First-principles data

Q: What does rev-vdW-DF2 give for the reaction Rh(EtCp)(cod)* → Rh(cyclo[CH2CH2CHCHCH2CHCHCH])(EtCp)* + H* on Rh(111) precovered with 5.7 NH per nm² (1.57 nm² cell, cod: 1,5-cyclooctadiene) (remark: this method missed its lab check on clean surfaces' barriers; any barrier to entering the layer is left out)?
A: The saddle-point energy with respect to the gaseous reactant is 0.11 eV.

Task: estimate the r2SCAN+rVV10//rev-vdW-DF2 result for the decomposition of surface-bound CH<sub>3</sub>CH<sub>2</sub>OH to surface-bound CH<sub>3</sub>CH<sub>2</sub>O and H on Ir(111) with 2.9 coadsorbed PF<sub>3</sub> per nm² (1.03 nm² cell) (remark: the same calculation in rev-vdW-DF2 missed its lab check on clean surfaces' barriers; any barrier to entering the layer is left out).
Answer: saddle-point energy with respect to the gaseous reactant -0.29 eV

Task: estimate the r2SCAN+rVV10//rev-vdW-DF2 result for the reaction SiH<sub>4</sub>* → SiH<sub>3</sub>* + H* on Si-terminated PtSi(011) (axes b < a < c) precovered with 10.1 F per nm² (1.58 nm² cell) (remark: the same calculation in rev-vdW-DF2 missed its lab check on clean surfaces' barriers; the layer has a lower arrangement that the search missed; the surface itself rearranges; counts from the reactant's rearranged layer; the top may be too high, as its layer is in a higher form than the reactant's; may include a further rebuilding of the surface; the barrier may be too low, as DFT didn't follow the whole path).
Answer: saddle-point energy with respect to the gaseous reactant 0.68 eV

Task: estimate the r2SCAN+rVV10//rev-vdW-DF2 result for the reaction SiH3Cl* → SiH2Cl* + H* on Si-terminated tetragonal MoSi2(112) precovered with 4.0 PF3 per nm² (1.24 nm² cell) (remark: the same calculation in rev-vdW-DF2 missed its lab check on clean surfaces' barriers; the layer has a lower arrangement that the search missed; the search may have missed a lower arrangement of the layer).
Answer: saddle-point energy with respect to the gaseous reactant -0.03 eV and coverage-induced shift of the transition-state energy from its clean-surface value, both relative to the gas phase -0.04 eV

Task: estimate the r2SCAN+rVV10//rev-vdW-DF2 result for the elementary step TiF<sub>4</sub>* → TiF<sub>3</sub>* + F* on the Al termination of Al<sub>3</sub>Ti(110) at 17.9 nm⁻² Ti precoverage (1.4 nm² cell) (remark: the same calculation in rev-vdW-DF2 missed its lab check on clean surfaces' barriers; the surface itself rearranges; may include the slab's own magnetism; the program warned about an electronic state).
Answer: saddle-point energy with respect to the gaseous reactant -5.77 eV and coverage-induced shift of the transition-state energy from its clean-surface value, both relative to the gas phase -4.26 eV

Task: estimate the RPBE//rev-vdW-DF2 result for the elementary step SiH<sub>2</sub>Cl<sub>2</sub>* → SiHCl<sub>2</sub>* + H* on the Si termination of Mo<sub>3</sub>Si(110) at 17.0 nm⁻² O precoverage (1.35 nm² cell) (remark: the layer has a lower arrangement that the search missed; the barrier may be too high, as the path starts above the reactants' lowest state; the surface itself rearranges; counts from the reactant's rearranged layer; the top may be too high, as its layer is in a higher form than the reactant's; the search may have missed a lower arrangement of the layer; may include a further rebuilding of the surface).
Answer: saddle-point energy with respect to the gaseous reactant 7.44 eV

Task: estimate the RPBE//rev-vdW-DF2 result for the surface reaction SiH<sub>2</sub>I<sub>2</sub>* → SiHI<sub>2</sub>* + H* over MnP-structured RhSi(011), Si-terminated, axes b < a < c, with a preadsorbed F density of 10.1 per nm² (1.58 nm² cell) (remark: the layer has a lower arrangement that the search missed; the barrier may be too high, as the path starts above the reactants' lowest state; the surface itself rearranges; counts from the reactant's rearranged layer; the top may be too high, as its layer is in a higher form than the reactant's; may include a further rebuilding of the surface).
Answer: saddle-point energy with respect to the gaseous reactant 2.41 eV

Task: estimate the rev-vdW-DF2 result for RuCl4(ad) → RuCl3(ad) + Cl(ad) on RuSi(110) (CsCl prototype, Ru/Si-terminated) with Ru precoverage 16.5 nm⁻² (lateral cell area: 0.97 nm²) (remark: this method missed its lab check on clean surfaces' barriers; the program warned about an electronic state).
Answer: saddle-point energy with respect to the gaseous reactant -7.04 eV and coverage-induced shift of the transition-state energy from its clean-surface value, both relative to the gas phase -3.06 eV

Task: estimate the rev-vdW-DF2 result for AlCl3* → AlCl2* + Cl* on a CoAl(110) slab (Al/Co-terminated) with a preadsorbed Cl coverage of 6.6 nm⁻² (lateral cell area: 0.91 nm²) (remark: this method missed its lab check on clean surfaces' barriers; the saddle has no imaginary mode on a rigid slab; the layer rearranges into a higher form than its reference, and a lower one may exist; any barrier to entering the layer is left out).
Answer: saddle-point energy with respect to the gaseous reactant -0.26 eV

Q: What does rev-vdW-DF2 give for the reaction ScCp3* → Sc(cyclo[CCHCHCHCH])Cp2* + H* on Al/Sc-terminated Al3Sc(111) precovered with 6.9 H per nm² (2.03 nm² cell) (remark: this method missed its lab check on clean surfaces' barriers; the surface itself rearranges; the search may have missed a lower arrangement of the layer; any barrier to entering the layer is left out; only an estimate, as no saddle converged)?
A: The saddle-point energy with respect to the gaseous reactant is -0.37 eV.

Q: What does optB88-vdW//rev-vdW-DF2 give for the decomposition of surface-bound CH<sub>3</sub>CH<sub>2</sub>I to surface-bound C<sub>2</sub>H<sub>5</sub> and I on Mo(110) with 1.7 coadsorbed C<sub>6</sub>H<sub>6</sub> per nm² (1.75 nm² cell) (remark: the same calculation in rev-vdW-DF2 missed its lab check on clean surfaces' barriers; any barrier to entering the layer is left out; further bonds break past the saddle)?
A: The saddle-point energy with respect to the gaseous reactant is -1.33 eV.

Q: What does optB88-vdW//rev-vdW-DF2 give for the reaction Ru(acac)2(CO)2* → Ru(acac)2(CO)* + CO* on Ru(0001) precovered with 5.0 CH3 per nm² (1.59 nm² cell, acac: acetylacetonate) (remark: the same calculation in rev-vdW-DF2 missed its lab check on clean surfaces' barriers; any barrier to entering the layer is left out)?
A: The saddle-point energy with respect to the gaseous reactant is -1.69 eV.

Q: What does r2SCAN+rVV10//rev-vdW-DF2 give for the reaction SiH3Cl* → SiH2Cl* + H* on Si-terminated IrSi(011) (axes b < a < c) precovered with 4.4 PF3 per nm² (1.57 nm² cell) (remark: the same calculation in rev-vdW-DF2 missed its lab check on clean surfaces' barriers; any barrier to entering the layer is left out)?
A: The saddle-point energy with respect to the gaseous reactant is -0.27 eV.

Task: estimate the r2SCAN+rVV10//rev-vdW-DF2 result for the elementary step Al(CH<sub>3</sub>)<sub>2</sub>Cl* ⟶ Al(CH<sub>3</sub>)Cl* + CH<sub>3</sub>* on RuAl(100) (Al termination) precovered with 6.5 CH<sub>3</sub>/nm² (1.07 nm² cell) (remark: the same calculation in rev-vdW-DF2 missed its lab check on clean surfaces' barriers; the saddle has no imaginary mode on a rigid slab; the layer rearranges into a higher form than its reference, and a lower one may exist).
Answer: saddle-point energy with respect to the gaseous reactant 0.66 eV

Task: estimate the RPBE//rev-vdW-DF2 result for the reaction Si3H8* → SiH3SiH2* + SiH3* on Ni-terminated δ-Ni2Si(100) (axes b < a < c) precovered with 2.9 CH2CHCH2 per nm² (1.05 nm² cell) (remark: the layer rearranges into a higher form than its reference, and a lower one may exist).
Answer: saddle-point energy with respect to the gaseous reactant 0.42 eV

Q: What does rev-vdW-DF2 give for the reaction Ni(EtCp)2* → Ni(cyclo[C(CHCH3)CHCHCHCH])(EtCp)* + H* on Ni/Si-terminated NiSi(111) precovered with 1.3 (EtCp) per nm² (1.54 nm² cell) (remark: this method missed its lab check on clean surfaces' barriers; any barrier to entering the layer is left out)?
A: The saddle-point energy with respect to the gaseous reactant is -1.22 eV.